First-principles data

crystal, system, functional, remark, result
"Si-doped InGaZnO4 (R3m, 11.1% of In sites substituted, 1.4×10²¹ cm⁻³)", "crystal with separate Ga and Zn layers, neutral dopants in a periodic supercell, undoped r2SCAN lattice parameters, without SOC", HSE06 on r2SCAN geometries, this method missed its lab check, Moss–Burstein shift from rigid-band filling of the pure host to the same electron concentration 1.341 eV; optical mass for the same number of electrons added to the frozen bands of the undoped host 0.455 m₀; unscreened plasma energy of the undoped host in the rigid-band approximation at the same electron concentration 2.03 eV
InAs (F-43m) with a substitutional germanium concentration of 1.1×10²¹ cm⁻³ (6.25% of the indium sublattice), "periodic dopant array, charge state q = 0, cell fixed to the undoped r2SCAN+rVV10 lattice, no SOC", TASK on r2SCAN geometries, the same calculation in HSE06 missed its lab check, Moss–Burstein shift from rigid-band filling of the pure host to the same electron concentration 1.528 eV; optical mass for the same number of electrons added to the frozen bands of the undoped host 0.272 m₀; unscreened plasma energy of the undoped host in the rigid-band approximation at the same electron concentration 2.37 eV
magnesium-doped InP (F-43m) with a dopant concentration of 3.1×10²⁰ atoms/cm³ (1.56% of the indium replaced), "periodic dopant array, charge state q = 0, cell fixed to the undoped r2SCAN+rVV10 lattice, no SOC", TASK on r2SCAN geometries, the same calculation in HSE06 missed its lab check, optical band gap widening 0.226 eV; optical m* for p-type carriers 0.501 m₀; unscreened Drude plasma energy 0.919 eV
"Ge-doped In2O3 (Ia-3, 9.5×10²⁰ cm⁻³, 3.12% of In sites substituted)", "ordered array of neutral impurities, 6 nearest-neighbor O, pure host's r2SCAN lattice, local symmetry -3, spin-orbit coupling neglected", r²SCAN, "the same calculation in HSE06 missed its lab check; another form is close in energy, and other methods may prefer it", Moss–Burstein shift from rigid-band filling of the pure host to the same electron concentration 1.221 eV; optical mass for the same number of electrons added to the frozen bands of the undoped host 0.389 m₀; unscreened plasma energy of the undoped host in the rigid-band approximation at the same electron concentration 1.84 eV
"P-doped SnO2 (P42/mnm, 6.25% of Sn sites substituted, 1.7×10²¹ cm⁻³)", "periodically doped with neutral impurities, r2SCAN cell parameters from before doping, excluding SOC", r²SCAN, the same calculation in HSE06 missed its lab check, Moss–Burstein shift from rigid-band filling of the pure host to the same electron concentration 1.818 eV; optical mass for the same number of electrons added to the frozen bands of the undoped host 0.454 m₀; unscreened plasma energy of the undoped host in the rigid-band approximation at the same electron concentration 2.29 eV
InP (F-43m) with a substitutional sulfur concentration of 1.2×10²¹ cm⁻³ (6.25% of the phosphorus sublattice), "periodic dopant array, charge state q = 0, cell fixed to the undoped r2SCAN+rVV10 lattice, no SOC", r²SCAN, the same calculation in HSE06 missed its lab check, Moss–Burstein shift from rigid-band filling of the pure host to the same electron concentration 1.125 eV; optical mass for the same number of electrons added to the frozen bands of the undoped host 0.301 m₀; unscreened plasma energy of the undoped host in the rigid-band approximation at the same electron concentration 2.37 eV
Fd-3m Ge_(1−x)Ga_x with x = 0.463% (2.0×10²⁰ substitutional Ga atoms per cm³), "periodic arrangement of neutral dopant atoms, undoped bulk r2SCAN cell dimensions, without spin-orbit coupling, E_CBM evaluated at L", r²SCAN, the same calculation in HSE06 missed its lab check, optical band gap widening 0.333 eV; optical m* for p-type carriers 0.260 m₀; unscreened Drude plasma energy 1.04 eV
"Nb-doped InGaZnO4 (R3m, 25% of Ga sites substituted, 3.1×10²¹ cm⁻³)", "crystal with separate Ga and Zn layers, neutral dopants in a periodic supercell, undoped r2SCAN lattice parameters, C_s site symmetry, without SOC", HSE06 on r2SCAN geometries, "this method missed its lab check; another form is close in energy, and other methods may prefer it", Moss–Burstein shift from rigid-band filling of the pure host to the same electron concentration 2.012 eV; optical mass for the same number of electrons added to the frozen bands of the undoped host 0.637 m₀; unscreened plasma energy of the undoped host in the rigid-band approximation at the same electron concentration 2.58 eV
silicon-doped InAs (F-43m) with a dopant concentration of 6.6×10²⁰ atoms/cm³ (3.7% of the arsenic replaced), "periodic dopant array, charge state q = 0, cell fixed to the undoped r2SCAN+rVV10 lattice, no SOC", LAK on r2SCAN geometries, the same calculation in HSE06 missed its lab check, "ΔE_BM (pristine host, rigid-band model, equal hole density) 0.382 eV; optical effective mass of the undoped host at the same hole concentration in the rigid-band approximation 0.494 m₀; rigid-band unscreened plasma energy of the pristine host at equal hole density 1.35 eV"
ZnO (P63mc) with Si on 1.39% of the Zn sites (5.9×10²⁰ cm⁻³), "periodic array of neutral dopants, at the undoped r2SCAN lattice, no spin-orbit coupling", r²SCAN, the same calculation in HSE06 missed its lab check, Moss–Burstein shift from rigid-band filling of the pure host to the same electron concentration 1.353 eV; optical mass for the same number of electrons added to the frozen bands of the undoped host 0.470 m₀; unscreened plasma energy of the undoped host in the rigid-band approximation at the same electron concentration 1.86 eV
GaAs (F-43m) with a substitutional tellurium concentration of 1.4×10²¹ cm⁻³ (6.25% of the arsenic sublattice), "periodically doped with neutral impurities, r2SCAN cell parameters from before doping, excluding SOC", LAK on r2SCAN geometries, the same calculation in HSE06 missed its lab check, Moss–Burstein shift from rigid-band filling of the pure host to the same electron concentration 0.758 eV; optical mass for the same number of electrons added to the frozen bands of the undoped host 0.249 m₀; unscreened plasma energy of the undoped host in the rigid-band approximation at the same electron concentration 2.76 eV
tellurium-doped InP (F-43m) with a dopant concentration of 6.1×10²⁰ atoms/cm³ (3.12% of the phosphorus replaced), "periodic dopant array, charge state q = 0, cell fixed to the undoped r2SCAN+rVV10 lattice, no SOC", LAK on r2SCAN geometries, the same calculation in HSE06 missed its lab check, Moss–Burstein shift from rigid-band filling of the pure host to the same electron concentration 0.891 eV; optical mass for the same number of electrons added to the frozen bands of the undoped host 0.293 m₀; unscreened plasma energy of the undoped host in the rigid-band approximation at the same electron concentration 1.70 eV
"Sn-substituted In2O3 (Ia-3, 6.25% of the In sublattice, dopant concentration 1.9×10²¹ cm⁻³)", "ordered array of neutral impurities, 6 nearest-neighbor O, pure host's r2SCAN lattice, local symmetry -3, spin-orbit coupling neglected", HSE06 on r2SCAN geometries, "this method missed its lab check; another form is close in energy, and other methods may prefer it", Moss–Burstein shift from rigid-band filling of the pure host to the same electron concentration 1.735 eV; optical mass for the same number of electrons added to the frozen bands of the undoped host 0.440 m₀; unscreened plasma energy of the undoped host in the rigid-band approximation at the same electron concentration 2.45 eV
"Nb-substituted In2O3 (Ia-3, 6.25% of the In sublattice, dopant concentration 1.9×10²¹ cm⁻³)", "ordered array of neutral impurities, 6 nearest-neighbor O, pure host's r2SCAN lattice, local symmetry 2, spin-orbit coupling neglected", HSE06 on r2SCAN geometries, "this method missed its lab check; another form is close in energy, and other methods may prefer it", Moss–Burstein shift from rigid-band filling of the pure host to the same electron concentration 1.735 eV; optical mass for the same number of electrons added to the frozen bands of the undoped host 0.440 m₀; unscreened plasma energy of the undoped host in the rigid-band approximation at the same electron concentration 2.45 eV
"Zr-doped β-Ga2O3 (C2/m, 4.17% of Ga sites substituted, 1.6×10²¹ cm⁻³)", "charge-neutral periodic doping, site bonded to 6 oxygen atoms, cell fixed to the undoped r2SCAN lattice, dopant site symmetry m, no spin-orbit interaction", r²SCAN, the same calculation in HSE06 missed its lab check, Moss–Burstein shift from rigid-band filling of the pure host to the same electron concentration 1.370 eV; optical mass for the same number of electrons added to the frozen bands of the undoped host 0.485 m₀; unscreened plasma energy of the undoped host in the rigid-band approximation at the same electron concentration 2.12 eV
"As-doped SnO2 (P42/mnm, 6.25% of Sn sites substituted, 1.7×10²¹ cm⁻³)", "periodically doped with neutral impurities, r2SCAN cell parameters from before doping, excluding SOC", r²SCAN, the same calculation in HSE06 missed its lab check, Moss–Burstein shift from rigid-band filling of the pure host to the same electron concentration 1.818 eV; optical mass for the same number of electrons added to the frozen bands of the undoped host 0.454 m₀; unscreened plasma energy of the undoped host in the rigid-band approximation at the same electron concentration 2.29 eV
ZnO (P63mc) with Ge on 2.78% of the Zn sites (1.2×10²¹ cm⁻³), "periodic array of neutral dopants, at the undoped r2SCAN lattice, no spin-orbit coupling", HSE06 on r2SCAN geometries, this method missed its lab check, Moss–Burstein shift from rigid-band filling of the pure host to the same electron concentration 1.887 eV; optical mass for the same number of electrons added to the frozen bands of the undoped host 0.533 m₀; unscreened plasma energy of the undoped host in the rigid-band approximation at the same electron concentration 2.47 eV
"Nb-doped SnO2 (P42/mnm, 6.25% of Sn sites substituted, 1.7×10²¹ cm⁻³)", "periodically doped with neutral impurities, r2SCAN cell parameters from before doping, excluding SOC", TASK on r2SCAN geometries, "the same calculation in HSE06 missed its lab check; dopant states pin the Fermi level, so the carrier count is an estimate", Moss–Burstein shift from rigid-band filling of the pure host to the same electron concentration 0.340 eV; optical mass for the same number of electrons added to the frozen bands of the undoped host 0.290 m₀; unscreened plasma energy of the undoped host in the rigid-band approximation at the same electron concentration 0.701 eV
GaAs (F-43m) with a substitutional magnesium concentration of 1.4×10²¹ cm⁻³ (6.25% of the gallium sublattice), "periodically doped with neutral impurities, r2SCAN cell parameters from before doping, excluding SOC", HSE06 on r2SCAN geometries, this method missed its lab check, optical band gap widening 0.690 eV; optical m* for p-type carriers 0.457 m₀; unscreened Drude plasma energy 2.04 eV
"Si-doped InGaZnO4 (R3m, 25% of Ga sites substituted, 3.1×10²¹ cm⁻³)", "crystal with separate Ga and Zn layers, neutral dopants in a periodic supercell, undoped r2SCAN lattice parameters, without SOC", HSE06 on r2SCAN geometries, this method missed its lab check, Moss–Burstein shift from rigid-band filling of the pure host to the same electron concentration 2.012 eV; optical mass for the same number of electrons added to the frozen bands of the undoped host 0.637 m₀; unscreened plasma energy of the undoped host in the rigid-band approximation at the same electron concentration 2.58 eV
GaAs (F-43m) with a substitutional cadmium concentration of 1.4×10²¹ cm⁻³ (6.25% of the gallium sublattice), "periodically doped with neutral impurities, r2SCAN cell parameters from before doping, excluding SOC", r²SCAN, the same calculation in HSE06 missed its lab check, "ΔE_BM (pristine host, rigid-band model, equal hole density) 0.641 eV; optical effective mass of the undoped host at the same hole concentration in the rigid-band approximation 0.435 m₀; rigid-band unscreened plasma energy of the pristine host at equal hole density 2.09 eV"
Mo-site-doped 2H-MoTe2 (P63/mmc) with an atomic ratio Nb/(Mo + Nb) of 3.12% (4.1×10²⁰ cm⁻³), "bulk layered compound, periodic impurities in the neutral charge state, lattice vectors from r2SCAN+rVV10 before doping, SOC off", TASK on r2SCAN+rVV10 geometries, the same calculation in HSE06 missed its lab check; the sampled k-points may miss some valleys, optical band gap widening 0.033 eV; optical m* for p-type carriers 1.11 m₀; unscreened Drude plasma energy 0.710 eV
InP (F-43m) with S on 3.12% of the P sites (6.1×10²⁰ cm⁻³), "periodic array of neutral dopants, at the undoped r2SCAN+rVV10 lattice, no spin-orbit coupling", r²SCAN, the same calculation in HSE06 missed its lab check; the sampled k-points may miss some valleys, "increase in the absorption threshold energy on adding the same number of electrons to the undoped host in jellium 0.985 eV; electron effective mass from the plasma frequency (undoped host in jellium, same n) 0.270 m₀; unscreened plasma frequency of the undoped host with the same number of electrons in a jellium background 1.77 eV"
bulk ZnO (P63mc) in which lanthanum occupies 2.78% of the zinc positions (impurity density 1.2×10²¹ cm⁻³), "periodically doped with neutral impurities, r2SCAN cell parameters from before doping, excluding SOC", HSE06 on r2SCAN geometries, this method missed its lab check, Moss–Burstein shift from rigid-band filling of the pure host to the same electron concentration 1.320 eV; optical mass for the same number of electrons added to the frozen bands of the undoped host 0.447 m₀; unscreened plasma energy of the undoped host in the rigid-band approximation at the same electron concentration 1.90 eV
cadmium-doped GaAs (F-43m) with a dopant concentration of 3.4×10²⁰ atoms/cm³ (1.56% of the gallium replaced), "periodically doped with neutral impurities, r2SCAN cell parameters from before doping, excluding SOC", r²SCAN, the same calculation in HSE06 missed its lab check, optical band gap widening 0.234 eV; optical m* for p-type carriers 0.418 m₀; unscreened Drude plasma energy 1.06 eV
InP (F-43m) with a substitutional magnesium concentration of 1.2×10²¹ cm⁻³ (6.25% of the indium sublattice), "periodic dopant array, charge state q = 0, cell fixed to the undoped r2SCAN+rVV10 lattice, no SOC", HSE06 on r2SCAN geometries, this method missed its lab check, "ΔE_BM (pristine host, rigid-band model, equal hole density) 0.536 eV; optical effective mass of the undoped host at the same hole concentration in the rigid-band approximation 0.522 m₀; rigid-band unscreened plasma energy of the pristine host at equal hole density 1.80 eV"
beryllium-doped GaAs (F-43m) with a dopant concentration of 6.9×10²⁰ atoms/cm³ (3.12% of the gallium replaced), "periodically doped with neutral impurities, r2SCAN cell parameters from before doping, excluding SOC", TASK on r2SCAN geometries, the same calculation in HSE06 missed its lab check, optical band gap widening 0.437 eV; optical m* for p-type carriers 0.405 m₀; unscreened Drude plasma energy 1.53 eV
"W-doped β-Ga2O3 (C2/m, 1.67% of Ga sites substituted, 6.3×10²⁰ cm⁻³)", "charge-neutral periodic doping, site bonded to 6 oxygen atoms, cell fixed to the undoped r2SCAN lattice, dopant site symmetry m, no spin-orbit interaction", r²SCAN, "the same calculation in HSE06 missed its lab check; dopant states pin the Fermi level, so the carrier count is an estimate", Moss–Burstein shift from rigid-band filling of the pure host to the same electron concentration 0.368 eV; optical mass for the same number of electrons added to the frozen bands of the undoped host 0.313 m₀; unscreened plasma energy of the undoped host in the rigid-band approximation at the same electron concentration 0.820 eV
selenium-doped InP (F-43m) with a dopant concentration of 6.1×10²⁰ atoms/cm³ (3.12% of the phosphorus replaced), "periodic dopant array, charge state q = 0, cell fixed to the undoped r2SCAN+rVV10 lattice, no SOC", TASK on r2SCAN geometries, the same calculation in HSE06 missed its lab check; the sampled k-points may miss some valleys, "increase in the absorption threshold energy on adding the same number of electrons to the undoped host in jellium 0.792 eV; electron effective mass from the plasma frequency (undoped host in jellium, same n) 0.281 m₀; unscreened plasma frequency of the undoped host with the same number of electrons in a jellium background 1.73 eV"
Fd-3m Ge_(1−x)Bi_x with x = 0.781% (3.4×10²⁰ substitutional Bi atoms per cm³), "periodic arrangement of neutral dopant atoms, undoped bulk r2SCAN cell dimensions, without spin-orbit coupling, E_CBM evaluated at L", TASK on r2SCAN geometries, the same calculation in HSE06 missed its lab check, Moss–Burstein shift from rigid-band filling of the pure host to the same electron concentration 0.375 eV; optical mass for the same number of electrons added to the frozen bands of the undoped host 0.150 m₀; unscreened plasma energy of the undoped host in the rigid-band approximation at the same electron concentration 1.77 eV
ZnO (P63mc) with Sc on 6.25% of the Zn sites (2.6×10²¹ cm⁻³), "periodic array of neutral dopants, at the undoped r2SCAN lattice, no spin-orbit coupling", LAK on r2SCAN geometries, the same calculation in HSE06 missed its lab check, Moss–Burstein shift from rigid-band filling of the pure host to the same electron concentration 1.965 eV; optical mass for the same number of electrons added to the frozen bands of the undoped host 0.579 m₀; unscreened plasma energy of the undoped host in the rigid-band approximation at the same electron concentration 2.51 eV
GaAs (F-43m) with Si on 3.12% of the As sites (6.9×10²⁰ cm⁻³), "periodic array of neutral dopants, at the undoped r2SCAN lattice, no spin-orbit coupling", r²SCAN, the same calculation in HSE06 missed its lab check, optical band gap widening 0.399 eV; optical m* for p-type carriers 0.407 m₀; unscreened Drude plasma energy 1.52 eV